DFT results

amorphous InGaZnO4 of low density (5.53 g/cm³), O atom (bonded to 1 In, 1 Ga and 2 Zn; 3.14 Å from the defect) at an O vacancy holding two H (charge +2; as one H on metal and a hydroxyl; the missing O was bonded to 4 In; nearest metals In at 2.3 Å, In at 2.3 Å, In at 2.3 Å, In at 2.6 Å and Ga at 3.6 Å); r2SCAN meta-GGA (remark: not checked against measurements; a learned potential made the glass; without the cell's charged background, about 0.2 eV higher per unit of positive charge; with the core hole its sign may differ); initial-state O 1s binding-energy shift (relative to its element's mean in the defect-free film): 0.02 eV; initial-state O 1s binding-energy shift (relative to the same atom without the defect): 0.29 eV